Simulation summary

We ran r²SCAN-D4/SMD//B3LYP-D4 on the aqueous Si(OH)3-H + H2O reaction (Si–H cleavage assisted by NH3) (3 further explicit waters, etchant at 1 mol/L, associative path) (remark: this method missed its lab check) and found that its relative free energy of the product complex (PC) at 25 °C, with the sum of the isolated reactants set to zero is -73.9 kJ/mol.
When the aqueous cleavage of the Si-O bond of SiF3-OSiH3 (a cluster model of SiO2) by H3PO4 (3 further explicit waters, etchant at 1 mol/L, associative path) is calculated with r²SCAN-D4/SMD//B3LYP-D4 (remark: this method missed its lab check), the relative free energy of the product complex (PC) at 25 °C, with the sum of the isolated reactants set to zero is 18.1 kJ/mol.
We ran r²SCAN-D4/SMD//B3LYP-D4 on NH2O⁻ attack on a SiH(GeH3)(OH)-GeH3 cluster representing SiGe with Si–Ge bond rupture in aqueous medium (3 further explicit waters, etchant at 1 mol/L, associative path) (remark: this method missed its lab check) and found that its relative free energy of the product complex (PC) at 25 °C, with the sum of the isolated reactants set to zero is -85.2 kJ/mol.
We ran ωB97M-V/C-PCM//B3LYP-D4 on water attack facilitated by NH3(aq) on the SiN_x model cluster Si(NH2)2F-N(SiH3)2 with rupture of the Si–N bond (3 further explicit waters, etchant at 1 mol/L, associative path) (remark: this method missed its lab check) and found that its relative free energy of the product complex (PC) at 25 °C, with the sum of the isolated reactants set to zero is -34.6 kJ/mol.
We ran ωB97M-V/SMD//B3LYP-D4 on the aqueous cleavage of the Si-C bond of SiF3-CH2Si(OH)3 (a cluster model of SiC or SiCO) by HF2⁻ (3 further explicit waters, etchant at 1 mol/L, associative path) (remark: this method missed its lab check) and found that its relative free energy of the product complex (PC) at 25 °C, with the sum of the isolated reactants set to zero is -140.1 kJ/mol.
We ran ωB97M-V/C-PCM//B3LYP-D4 on the aqueous Si(OSiH3)2F-OSiH3 + H3PO4 + H3O⁺ reaction (Si–O cleavage, SiO2 cluster model) (3 further explicit waters, etchant at 1 mol/L, its parts already together, associative path) (remark: this method missed its lab check) and found that its relative free energy of the product complex (PC) at 25 °C, with the sum of the isolated reactants set to zero is 60.3 kJ/mol.
We ran PBE0-D3(BJ)/SMD//B3LYP-D4 on NH3-mediated Al–O bond scission in the Al2O3 model cluster Al(OH)2(H2O)-OAl(OH)2(H2O) in water (3 further explicit waters, etchant at 1 mol/L, a path on which the metal first binds the new group) (remark: this method missed its lab check; includes the metal's uptake of water; the metal may hold too few waters; forms with a further bridge, which can be much lower, were left out) and found that its relative free energy of the product complex (PC) at 25 °C, with the sum of the isolated reactants set to zero is 1.9 kJ/mol.
We ran DLPNO-CCSD(T)/CBS//B3LYP-D4 plus ωB97M-V/SMD solvation on the aqueous cleavage of the Si-O bond of Si(OH)3-OH by water (helped by NH3) (3 further explicit waters, etchant at 1 mol/L, associative path) (remark: this method missed its lab check) and found that its relative free energy of the product complex (PC) at 25 °C, with the sum of the isolated reactants set to zero is 32.9 kJ/mol.
When the aqueous cleavage of the Si-N bond of Si(NHSiH3)2(NH2)-NHSiH3 (a cluster model of silicon nitride) by H2PO4⁻ (3 further explicit waters, etchant at 1 mol/L, associative path) is calculated with ωB97M-V/SMD//B3LYP-D4 (remark: this method missed its lab check), the relative free energy of the product complex (PC) at 25 °C, with the sum of the isolated reactants set to zero is -20.0 kJ/mol.
We ran DLPNO-CCSD(T)/CBS//B3LYP-D4 plus ωB97M-V/SMD solvation on the aqueous oxidation of the Si-Si bond of SiH3-SiH3 (a cluster model of silicon) by HO2⁻ (no further explicit waters, etchant at 1 mol/L, multistep oxidation) (remark: this method missed its lab check; with so few waters the separated reactants lie too high, so the etchant seems too reactive) and found that its relative free energy of the product complex (PC) at 25 °C, with the sum of the isolated reactants set to zero is -529.1 kJ/mol.
We ran PBE0-D3(BJ)/SMD//B3LYP-D4 on the aqueous-phase Si-Si bond-breaking reaction of HF with Si(OH)3-Si(GeH3)3 (a model compound for SiGe) (3 further explicit waters, etchant at 1 mol/L, associative path) (remark: this method missed its lab check) and found that its relative free energy of the product complex (PC) at 25 °C, with the sum of the isolated reactants set to zero is -83.2 kJ/mol.
We ran r²SCAN-D4/SMD//B3LYP-D4 on acid hydrolysis of the Al–As bond in the AlAs cluster model AlCl2(H2O)-AsH2 by aqueous H3O⁺ (3 further explicit waters, etchant at 1 mol/L, hydrolysis) (remark: this method missed its lab check; includes the metal's uptake of water; the metal may hold too few waters) and found that its relative free energy of the product complex (PC) at 25 °C, with the sum of the isolated reactants set to zero is -84.3 kJ/mol.
When the aqueous cleavage of the Si-O bond of SiH(OSiH3)2-OSiH3 (a cluster model of hydrogen silsesquioxane) by HF2⁻ (3 further explicit waters, etchant at 1 mol/L, associative path) is calculated with ωB97M-V/SMD//B3LYP-D4 (remark: this method missed its lab check), the relative free energy of the product complex (PC) at 25 °C, with the sum of the isolated reactants set to zero is 9.3 kJ/mol.
We ran ωB97M-V/C-PCM//B3LYP-D4 on the aqueous oxidation of the Si-H bond of Si(CH3)3-H (a cluster model of hydrogen-rich SiC or SiCO) by HO2⁻ (3 further explicit waters, etchant at 1 mol/L, multistep oxidation) (remark: this method missed its lab check) and found that its relative free energy of the product complex (PC) at 25 °C, with the sum of the isolated reactants set to zero is -425.6 kJ/mol.
When wet-chemical scission of the tin silicate model compound Sn(OH)3–OSi(OH)3 at its Sn–O bond by aqueous H2O2 along a pathway that conserves the O–O bond (3 further explicit waters, etchant at 1 mol/L, a path on which the metal first binds the new group) is calculated with ωB97M-V/C-PCM//B3LYP-D4 (remark: this method missed its lab check; includes the metal's uptake of water; the metal may hold too few waters; forms with a further bridge, which can be much lower, were left out), the relative free energy of the product complex (PC) at 25 °C, with the sum of the isolated reactants set to zero is -24.2 kJ/mol.
We ran PBE0-D3(BJ)/SMD//B3LYP-D4 on the aqueous cleavage of the Si-Si bond of SiH(OH)-Si on an edge of a ten-atom silicon cage capped with H, as on a (100) face (a cluster model of silicon), by HF2⁻ with NH4⁺ (3 further explicit waters, etchant at 1 mol/L, its parts already together, associative path) (remark: this method missed its lab check) and found that its relative free energy of the product complex (PC) at 25 °C, with the sum of the isolated reactants set to zero is -38.2 kJ/mol.